Computed values

Within HSE, a Zn-for-Ga substitution in AuGa (Pnma) (1 in every 16 substituted) is found to have a D(E) averaged from about 0.4 eV below to about 0.4 eV above EF of 0.217 states/eV per atom.

Within DFT-LDA, the (110) surface of Ca3Zn2Ga (P4/mmm) (7.6 Å film) (remark: doubtful) is found to have a D(E) averaged from about 0.2 eV below to about 0.2 eV above EF of 0.757 states/eV per atom.

Within MS0, Zr4NiCu (P4/mcc) (remark: doubtful: it includes the strain energy of another functional's geometry) is found to have a formation enthalpy of -0.25 eV/atom.

Neutral C on the Ge site (1-fold site) in ordered Ge0.75Si0.25C (Pm) (supercell size: 32 atoms, reference: pure elements) was studied in PET-OMat-S (machine-learned potential), where its defect formation energy equals 0.75 eV.

The (10-11) surface of Pd2CuSn4 (R-3m) (11.0 Å thick film) was studied in SOGGA (remark: doubtful: it includes the strain energy of another functional's geometry), where its surface energy σ equals 0.86 J/m2.

Within vdW-DF2, the (100) surface of Rh2ZnIn2 (P4/mbm) (6.5 Å thick film) is found to have a work function of 4.27 eV.

Within GGA-PBEsol, a neutral Sc monovacancy in Y5ScAl4 (P4/mmm) (supercell size: 40 atoms, reference: pure elements) is found to have a defect formation energy of 1.61 eV.

Within HSE, Pt substituting for Pd (next to 5 Al and 7 Pd) in Pd5Al3 (Pbam) (1 in 20) is found to have a substitution energy of -0.15 eV.

Neutral Co on the Nb site in double perovskite Sr2CoNbO6 (Fm-3m) (supercell of 40 atoms) was studied in BLYP, where its net spin magnetisation per cell equals 6 μB and its largest local spin magnetic moment μ_spin equals 2.647 μB.

Within GGA-PBEsol, a thin (11-20)-oriented layer of Ga4AlN2P3 (thickness: approx. 7 Å, indexing: ordered cell, substitution: As for outermost P) is found to have a VBM depth below vacuum of 5.32 eV.

Within DFT-LDA, YWO4 (Cmmm) is found to have a D(E) averaged from about 0.2 eV below to about 0.2 eV above EF of 0.436 states/eV per atom.

ordered AgTe0.5S1.5 (Cc) was studied in r²SCAN, where its formation enthalpy equals -0.11 eV/atom.

A Sn-for-Nb substitution in Ba2LaNbO6 (C2/m) (doped with 25% tin) was studied in HSE12s, where its calculated widest DOS gap near the Fermi level EF equals 4.260 eV, its calculated energy gap between occupied and unoccupied states equals 0.000 eV, its net spin magnetisation per cell equals 1 μB and its largest local spin magnetic moment μ_spin equals 0.151 μB.

The (11-20) surface of AuCrTe2 (R-3m) (9.9 Å thick film) was studied in DFT-LDA, where its D(E) averaged from about 0.2 eV below to about 0.2 eV above EF equals 0.276 states/eV per atom, its spin polarisation near the Fermi level equals 69.04 % and its largest local spin magnetic moment μ_spin equals 3.486 μB.

Within DFT-LDA, TiNi6Ge (P4/mmm) is found to have a D(E) averaged from about 0.4 eV below to about 0.4 eV above EF of 0.605 states/eV per atom.

The (010) surface of BaPdO3 (C2/m) (11.3 Å film) was studied in SCAN+rVV10, where its electron affinity χ equals 3.58 eV.

A neutral O monovacancy (site 3 of 3) in ordered Hf0.75Zr0.25O2 (C2/m) (supercell size: 36 atoms, reference: pure elements) was studied in HSE (remark: doubtful: two programs disagree under PBEsol), where its defect formation energy equals 6.99 eV.

An Ag-for-Au substitution in CsRb2Au3As2 (R-3m) (1 in every 12 substituted) was studied in HSE (remark: doubtful: it includes the strain energy of another functional's geometry), where its substitution energy equals 0.31 eV.

Within B3LYP+SOC, neutral Hg on the Zn site (site 2 of 2) in Cd2HgZn2S5 (Cm) (supercell of 30 atoms) is found to have a calculated widest DOS gap near the Fermi level EF of 2.102 eV and a calculated energy gap between occupied and unoccupied states of 2.102 eV.

Within r²SCAN, a neutral Sb vacancy in Zr5Sb3S (P-31m) (54-atom cell, from the pure elements) is found to have a defect formation energy of 3.22 eV.

Cu substituting for Ta (site 1 of 2) in 6R-TaS2 (R3m) (1 in 8) was studied in r²SCAN, where its D(E) averaged from about 0.4 eV below to about 0.4 eV above EF equals 0.481 states/eV per atom.

Within GGA-PBEsol, a neutral Nb monovacancy in NbPtCu (P-6m2) (supercell size: 36 atoms, reference: pure elements) (remark: doubtful) is found to have a defect formation energy of 3.60 eV.

Within rVV10, Cl substituting for S in 2H-NbS2 (P63/mmc) (1 in 16) is found to have a substitution energy of -0.80 eV.

Within r2SCAN+D3(BJ), a neutral Bi monovacancy in Sr2Bi2O5 (P21/c) (supercell size: 36 atoms, reference: pure elements) (remark: doubtful: it includes the strain energy of another functional's geometry) is found to have a defect formation energy of 5.45 eV.